{"formula": "clean molybdenum (110) surface", "case": "reaction SiH3(NiPr2) → C6H16NSi* + H* (by C-H scission; SiH3(NiPr2) = (diisopropylamino)silane), simulation cell cross-section 1.12 nm²", "xc": "r2SCAN+rVV10", "dTS(C–H) of the bond cleaved in the reaction [Å]": 1.55, "lower bound on ν_imag of the transition state [1/cm]": 1115}
{"formula": "bare Ru(0001)", "case": "reaction SiMe2(NMe2)2 → C6H17N2Si* + H* (by C-H scission; SiMe2(NMe2)2 = bis(dimethylamino)dimethylsilane), 1.01 nm² cell", "xc": "r2SCAN+rVV10", "dTS(C–H) of the bond cleaved in the reaction [Å]": 1.42, "lower bound on ν_imag of the transition state [1/cm]": 867, "ZPE contribution to the energy of the transition state measured from the separated reactants [eV]": -0.11}
{"formula": "bare Cu(111)", "case": "reaction Mo(NMe2)4 → C8H23MoN4* + H* (by C-H scission; Mo(NMe2)4 = tetrakis(dimethylamido)molybdenum), 0.88 nm² cell", "xc": "r2SCAN+rVV10", "remark": "crowded by its periodic images", "dTS(C–H) of the bond cleaved in the reaction [Å]": 1.58, "lower bound on ν_imag of the transition state [1/cm]": 848, "ZPE contribution to the energy of the transition state measured from the separated reactants [eV]": -0.13}